Computed values

Task: estimate the r2SCAN+rVV10 result for Zn at the coincidence interface of Mo(110) with two sheets of graphene (one solute per 1.12 nm² of interface, 16:22 surface-cell match, rotation angle 6.2°, graphene under -0.1% and -2.6% in-plane strain) (remark: not checked against measurements; an idealized interface, with no sites tried inside the graphene).
Answer: free-surface segregation energy from a substitutional site in bulk Mo (negative if bound) (solute on the Mo fracture surface) -1.17 eV